W4GeSi7 in Amm2 by GGA-PBEsol -> D(E) averaged from about 0.4 eV below to about 0.4 eV above E$_F$ 0.145 states/eV per atom
scandium phosphate (ScPO$_4$) in I$\bar{4}$, no. 82, (100) surface plane, 14.3 Å film by GGA-PBE -> valence band maximum below the vacuum level 6.82 eV
AlCo intermetallic in P$\bar{6}$m2, no. 187, Fe on the Co site, 1 in 18 by GGA-PBEsol -> lattice parameter along the a axis 2.708 angstrom, lattice parameter c 3.747 angstrom, average of the 12 shortest interatomic distances from the doping site 2.576 angstrom, ΔV/V (per-atom volumes) 0.075 %
MgZnGe$_2$Te$_6$ in Pm, no. 6 by GGA-PBEsol -> mass density 5.916 g/cm^3, mean nearest-neighbor separation 2.772 angstrom, lattice parameter along the a axis 9.693 angstrom, length of lattice vector b 4.206 angstrom, lattice parameter c 13.78 angstrom, lattice parameter β (conventional cell) 91.62 degrees
Sc$_2$Ge$_2$Se$_5$ in P$\bar{3}$m1, no. 164, 2D sheet, 1 layer by rVV10 -> energy of cleavage 0.35 J/m²
CoCuSn2 in P-3m1, (10-10) surface, 6.9 Å film by r²SCAN -> D(E) averaged from about 0.2 eV below to about 0.2 eV above E$_F$ 0.599 states/eV per atom
HgPSe$_3$ in C2/c, no. 15, 2D sheet, 1 layer by r²SCAN+rVV10 -> CBM depth below vacuum 4.23 eV
FeNi$_3$B$_2$ (iron nickel boride) in Fmm2, no. 42, (110) surface plane, 3.6 Å film by GGA-PBE -> D(E) averaged from about 0.2 eV below to about 0.2 eV above E$_F$ 0.830 states/eV per atom, spin polarisation near the Fermi level -45.00 %, highest spin magnetic moment among all atomic sites 2.508 Bohr magnetons
BiSbSe$_3$ in R3m, no. 160 by r²SCAN (remark: doubtful: it includes the strain energy of another functional's geometry) -> formation energy from the elements -0.33 eV atom⁻¹
PdNiGeSi in Pmn2$_1$, no. 31, (100) surface plane, 6.7 Å film by r²SCAN -> D(E) averaged from about 0.2 eV below to about 0.2 eV above E$_F$ 0.369 states/eV per atom
laitakarite (Bi$_4$Se$_3$), neutral Se vacancy (3-fold site), under +0.8% of biaxial strain in the (0001) plane, 28-atom cell, Bi-rich by PBE+D3(BJ) -> defect formation energy 1.39 eV
HfZr$_2$NbO$_8$ (hafnium zirconium niobium oxide) in Cmm2, no. 35 by MACE-MPA-0 (machine-learned potential) -> volume 12.9 Å³/atom
WCrSi$_4$ (tungsten chromium silicide) in Cmmm, no. 65 by GGA-PBEsol (remark: doubtful) -> D(E) averaged from about 0.2 eV below to about 0.2 eV above E$_F$ 0.119 states/eV per atom
monoclinic MoTiW₂O₈ in Cm, #8, N atom occupying an O lattice site (site 6 of 8), 12.5% N by r²SCAN -> lattice parameter along the a axis 10.21 angstrom, length of lattice vector b 3.880 angstrom, lattice parameter c 7.844 angstrom, average of the 3 shortest interatomic distances from the doping site 1.966 angstrom, ΔV/V (per-atom volumes) 5.083 %
PZT 50/50 (Pb$_2$ZrTiO$_6$) in P4mm, no. 99, In on the Pb site, 1 in 6 by r²SCAN -> total spin moment m$_s$ of the cell 1 Bohr magnetons
HgZnSSe in P3m1, no. 156, (11$\bar{2}$0) surface plane, 8.1 Å film by r²SCAN -> CBM depth below vacuum 4.35 eV
Zr$_{10}$AlGaSn$_6$ intermetallic in P$\bar{3}$1m, no. 162 by LDA -> D(E) averaged from about 0.4 eV below to about 0.4 eV above E$_F$ 0.585 states/eV per atom, mixing energy relative to Zr$_5$AlSn$_3$ and Zr$_5$GaSn$_3$ in the P63/mcm structure 0.643 meV atom⁻¹
hexagonal VGaC₂ (101̄0) in P6₃mc, #186, 8.6 Å film by optB88-vdW (remark: doubtful: it includes the strain energy of another functional's geometry) -> surface energy 1.86 J/m²
cubic lithium sulfide, (110) surface plane, 4.0 Å film by RPBE -> valence band maximum below the vacuum level 4.88 eV
In$_5$GaAs$_5$Sb in P3m1, no. 156, neutral Ga vacancy, 48-atom cell by PBE+D3(BJ) -> calculated energy gap between occupied and unoccupied states 0.000 eV
LaNiZnSi (lanthanum nickel zinc silicide) in Cmmm, no. 65 by MACE-MPA-0 (machine-learned potential) (remark: without LO-TO splitting) -> ω$_{max}$(Γ) 311 cm^-1
YInSc$_4$N$_6$ (yttrium indium scandium nitride) in Cmmm, no. 65, neutral N vacancy (site 2 of 4), 24-atom cell by LDA -> avg. 1NN radial relaxation around the defect (+ outward, − inward) 0.024 angstrom, maximum displacement of a host atom from its unrelaxed position 0.100 angstrom
D023 zirconium trialuminide, (100) surface plane, 4.0 Å film by GGA-PBE -> surface energy 1.69 J/m²
ZrTa$_3$C$_4$ (zirconium tantalum carbide) in Pm$\bar{3}$m, no. 221 by GGA-PBEsol -> formation energy from the elements -0.75 eV atom⁻¹
dicobalt carbide (Co$_2$C) in Pnnm, no. 58, (100) surface plane, 8.6 Å film by r²SCAN (remark: doubtful) -> E$_{vac}$ − E$_F$ 4.41 eV
Cs2NiO2 in I4/mmm, (110) surface, 6.2 Å film by GGA-PBEsol -> CBM depth below vacuum 2.40 eV
Ti$_3$SnS$_8$ (titanium tin sulfide), Bi on the Ti site in a sheet, 1 in 9 by GGA-PBEsol (remark: doubtful: it includes the strain energy of another functional's geometry) -> ΔE$_{sub}$ 3.83 eV
TiNbSi$_2$ (titanium niobium silicide) in Immm, no. 71, under +0.5% of biaxial strain in the (001) plane (on the ordered crystal's own axes) by rSCAN -> D(E) averaged from about 0.4 eV below to about 0.4 eV above E$_F$ 0.466 states/eV per atom
HfTiTa$_4$Nb$_2$C$_8$ in P$\bar{1}$, no. 2 by SevenNet-l3i5 (machine-learned potential) -> formation energy from the elements -0.72 eV atom⁻¹
Sr$_4$Al$_3$GaSi$_4$H$_4$ in P3m1, no. 156 by revPBE (remark: doubtful: it includes the strain energy of another functional's geometry) -> formation energy from the elements -0.38 eV atom⁻¹
gallium nitride (GaN), (10$\bar{1}$0) surface plane, 5.5 Å film by GGA-PBEsol -> mean nearest-neighbor separation 1.841 angstrom, slab thickness between the outermost nuclei 3.636 angstrom, smallest interatomic separation 1.816 angstrom
CoPdNi in I4mm by GGA-PBEsol (remark: without LO-TO splitting) -> ω$_{max}$(Γ) 268 cm^-1